DFT results

1. NbIrZn (Cmcm, orthorhombic): MACE-MPA-0 (machine-learned potential) lowest zone-center optical phonon frequency (negative if imaginary) 64.90 cm⁻¹
2. In$_{2}$AlN$_{3}$ (P3m1, trigonal), -1% biaxial strain in the (0001) plane: r2SCAN lattice strain perpendicular to the (0001) planes 0.549 %
3. Sr$_{2}$CdH$_{6}$ (Fm-3m, cubic): PBEsol calculated direct band gap 0.923 eV
4. SrIrGe$_{2}$ (R-3m, rhombohedral), +0.75% biaxial strain in the (0001) plane: HSE06 atomic volume 21 Å^3/atom
5. CaIrCoSi$_{2}$ (I-4m2, tetragonal): PBEsol lowest zone-center optical phonon frequency (negative if imaginary) 176.9 cm⁻¹
6. 33R-carborundum (R3m, rhombohedral): PBEsol static dielectric constant 11 [expt.: SiC (6H, P63mc): static permittivity = 10 (300 K)]
7. L12 Ag$_{3}$In, +0.5% uniaxial strain along [111]: WC (remark: doubtful: the k-mesh, or the interpolation on it, may be too coarse) strain energy per atom 0.037 meV atom⁻¹, uniaxial tensile stress (negative in compression) 0.306 GPa
8. Pb$_{2}$Sn$_{2}$TeS$_{2}$Se (Cm, monoclinic): PBEsol atomic volume 27 Å^3/atom
9. HfTaO$_{4}$ (I4$_{1}$md, tetragonal): LDA electronic DOS in a window of about ±0.4 eV centered on the Fermi energy 0.470 states/eV per atom
10. Sc3Al2N5 (R-3m), +1% biaxial strain in the (0001) plane: evGW0@r²SCAN calculated direct band gap 2.983 eV
11. WNi$_{2}$ (Immm, orthorhombic): PET-OMat-S (machine-learned potential) atomic volume 12 Å^3/atom
12. V$_{2}$MnRu$_{2}$Ir (I4/mmm, tetragonal): r2SCAN (remark: not the ground state) ΔE$_{f}$ -0.4 eV per atom
13. SrCaTi$_{2}$SnO$_{8}$ (Cm, monoclinic): r2SCAN atomic volume 13 Å^3/atom
14. InSbSeTe$_{2}$ (C2/m, monoclinic), +3% uniaxial strain along [010]: rVV10 (remark: without LO-TO splitting) maximum zone-center phonon frequency (no LO-TO splitting) 162 cm⁻¹
15. CSi11 (Pmm2): r²SCANh (remark: doubtful) calculated electronic band gap 0.3 eV
16. BaVNiP$_{2}$ (I-4m2, tetragonal), +0.8% biaxial strain in the (110) plane: r2SCAN atomic volume 20 Å^3/atom